formula  symmetry  case  theory  remark  result
Ru(10-11) with adsorbed SiC(CH<sub>3</sub>)(NCH<sub>3</sub>)<sub>2</sub>  -  -  rev-vdW-DF2  this method missed its lab check  ΔE<sub>f</sub> [CH<sub>4</sub>(g)/NH<sub>3</sub>(g)/SiH<sub>4</sub>(g)/H<sub>2</sub>(g) reference] 1.37 eV
Mo(cyclo[CCHCHCHCHCH])(C6H6) adsorbed on Mo(110) precovered with 11.4 O per nm²  -  1.75 nm² cell  r²SCAN+rVV10//rev-vdW-DF2  the same calculation in rev-vdW-DF2 missed its lab check on clean surfaces; the layer rearranges into a higher form than its reference, and a lower one may exist; the layer has a lower arrangement that the search missed  energy of formation from Mo(s), CH<sub>4</sub>(g) and H<sub>2</sub>(g) 12.78 eV
interstitial O in amorphous InGaZnO4  -  at a site where it rests at charge 0 as a peroxide ion, with O bonded to Ga at 1.95 Å, Ga at 2.16 Å, and O bonded to Zn at 1.99 Å, Ga at 2.03 Å, Fermi level at the conduction band minimum, against ½O2  DD-PBE0  a learned potential made the glass; not checked against measurements, and a related check on crystals missed; one site in one model  formation energy in charge state 0 0.43 eV
CH adsorbed on Rh(111)  -  -  r²SCAN+rVV10//rev-vdW-DF2  the same calculation in rev-vdW-DF2 missed its lab check; the slab's lower magnetic state isn't used  formation energy w.r.t. CH<sub>4</sub>(g) + H<sub>2</sub>(g) 0.60 eV
F at an interstitial site in a-Ga<sub>2</sub>O<sub>3</sub>  -  at a site where it rests at charge -1 as a fluoride ion, with F bonded to Ga at 1.89 Å, Ga at 2.07 Å, Fermi level at the conduction band minimum, against ½F2  HSE06 (relaxed in HSE06)  a learned potential made the glass; not checked against measurements; one site in one model  formation energy in charge state -1 -3.65 eV
SiH3SiH2 adsorbed on Si-terminated ZrSi2(021) (axes c < a < b)  -  -  RPBE//rev-vdW-DF2  the same calculation in rev-vdW-DF2 missed its lab check  formation energy w.r.t. SiH<sub>4</sub>(g) + H<sub>2</sub>(g) -0.38 eV
atomic O adsorbed on Ni/Si-terminated NiSi(010) (axes b < a < c)  -  -  rev-vdW-DF2  this method missed its lab check  formation energy w.r.t. H<sub>2</sub>O(g) + H<sub>2</sub>(g) -1.23 eV
F_i in a-Ga-Zn-O (Ga:Zn = 1:2)  -  at a site where it rests at charge -1 as a fluoride ion, with F bonded to Ga at 1.95 Å, Zn at 2.32 Å, Zn at 2.35 Å, Fermi level at the conduction band minimum, against ½F2  DD-PBE0  a learned potential made the glass; not checked against measurements; one site in one model  formation energy in charge state -1 -3.61 eV
interstitial-type H defect near the boundary of non-crystalline HfO<sub>2</sub> on non-crystalline In<sub>2</sub>O<sub>3</sub>  -  3.0 Å into the amorphous HfO2 from interface 2, bonded to 1 O at charge +1, bonded to 3 Hf at charge -1, Fermi level at the VBM of amorphous In2O3, against H2 molecules  HSE06  one site in one model; not converged with the cell's size; not checked against measurements  defect formation energy in charge state -1 4.10 eV
cyclo[CCH(O)CH<sub>2</sub>CH<sub>2</sub>CCHCH<sub>2</sub>CH<sub>2</sub>] surface species on iridium (111)  -  -  RPBE//rev-vdW-DF2  the same calculation in rev-vdW-DF2 missed its lab check  formation energy (gas-phase references: H<sub>2</sub>O, CH<sub>4</sub>, H<sub>2</sub>) 10.31 eV
CH<sub>2</sub>N on the Si-terminated (10-12) surface of TaSi<sub>2</sub>  -  -  rev-vdW-DF2  this method missed its lab check; the surface itself rearranges  formation energy (gas-phase references: CH<sub>4</sub>, NH<sub>3</sub>, H<sub>2</sub>) 0.49 eV
CCHCHC adsorbed on N/Ti-terminated TiN(100)  -  -  optB88-vdW//rev-vdW-DF2  the same calculation in rev-vdW-DF2 missed its lab check  formation energy w.r.t. CH<sub>4</sub>(g) + H<sub>2</sub>(g) 6.93 eV
nitrogen incorporated in place of oxygen in an amorphous oxide of In, Ga and Zn in the atomic ratio 2:3:1  -  at an O site originally bonded to Ga at 1.85 Å, Ga at 2.02 Å, In at 2.09 Å, Fermi level at the conduction band minimum, against ½N2 and ½O2  r²SCAN  a learned potential made the glass; not checked against measurements, and a related check on crystals missed; one site in one model; includes a lasting rearrangement of the glass  formation energy in charge state -1 4.12 eV
cubic HfC  Fm-3m  neutral C-site vacancy  RPBE on r²SCAN geometries  not checked against measurements  E<sub>f</sub> (diamond reference) 1.12 eV
F_i in a-In-Ga-O (In:Ga = 2:1)  -  at a site where it rests at charge -1 as a fluoride ion, with F bonded to In at 2.21 Å, In at 2.22 Å, In at 2.65 Å, Fermi level at the conduction band minimum, against ½F2  HISS  a learned potential made the glass; not checked against measurements; one site in one model; includes a lasting rearrangement of the glass  formation energy in charge state -1 -3.84 eV
F at an interstitial site in amorphous In-Ga-Zn oxide (In:Ga:Zn = 1:4:1 at. ratio)  -  mean over 3 sites with 1 Ga + 1 Zn around the defect's anion, Fermi level at the conduction band minimum, against ½F2  HSE06  a learned potential made the glass; not checked against measurements  formation energy in charge state -1 -3.41 eV
AlHF adsorbed on NiAl(110) exposing both Al and Ni atoms  -  -  RPBE//rev-vdW-DF2  the same calculation in rev-vdW-DF2 missed its lab check  reaction energy for formation from Al(s) and HF(g) -1.88 eV
SiHBr on the Si-terminated (110) surface of Mo<sub>3</sub>Si  -  -  optB88-vdW//rev-vdW-DF2  the same calculation in rev-vdW-DF2 missed its lab check; some starts fell apart, so it may be short-lived  formation energy (gas-phase references: SiH<sub>4</sub>, HBr, H<sub>2</sub>) -1.76 eV
SiH3SiHSiH3 adsorbed on Si-terminated hexagonal MoSi2(10-11)  -  -  RPBE//rev-vdW-DF2  the same calculation in rev-vdW-DF2 missed its lab check; some starts fell apart, so it may be short-lived  formation energy w.r.t. SiH<sub>4</sub>(g) + H<sub>2</sub>(g) 0.00 eV
N on O's site in amorphous In-Zn oxide (In:Zn = 1:1)  -  at an O site originally bonded to Zn at 1.96 Å, In at 2.09 Å, In at 2.14 Å, Zn at 2.22 Å, Fermi level at the conduction band minimum, against ½N2 and ½O2  HSE06  a learned potential made the glass; not checked against measurements, and a related check on crystals missed; one site in one model  formation energy in charge state -1 4.39 eV
Cu(CH3C(O)CHC(CH2)O) adsorbed on Al-terminated θ-CuAl2(001)  -  -  optB88-vdW//rev-vdW-DF2  the same calculation in rev-vdW-DF2 missed its lab check  energy of formation from Cu(s), CH<sub>4</sub>(g), H<sub>2</sub>O(g) and H<sub>2</sub>(g) 3.46 eV
CH<sub>3</sub>CO adsorbed on CoSi<sub>2</sub>(110) exposing both Co and Si atoms  -  -  rev-vdW-DF2  this method missed its lab check  formation energy (gas-phase references: CH<sub>4</sub>, H<sub>2</sub>O, H<sub>2</sub>) 1.46 eV
Cl on O's site in amorphous In-Ga-Zn oxide (In:Ga:Zn = 3:1:1)  -  at an O site originally bonded to Ga at 1.83 Å, In at 2.07 Å, In at 2.20 Å, Fermi level at the conduction band minimum, against ½Cl2 and ½O2  HISS  a learned potential made the glass; not checked against measurements; one site in one model  formation energy in charge state +1 1.89 eV